We ran PBEsol on HSE06 geometries on a B–C defect pair (B_{N}–C_{N}) in hexagonal boron nitride (at the measured lattice, charge 0, spin 1/2, about C1 symmetry, nucleus: B with 2 N at 1.45 to 1.48 Å and 1 C at 1.61 Å, 3.36 Å from the atom with the most spin) and found that its ¹¹B Fermi contact term A_iso is 27.0 MHz, its ¹¹B anisotropic hyperfine constant b (A∥ = a + 2b) is 3.43 MHz, its boron-11 quadrupole coupling constant (QCC) is 3.22 MHz and its Voronoi atomic spin population ρ is 0.039 electrons.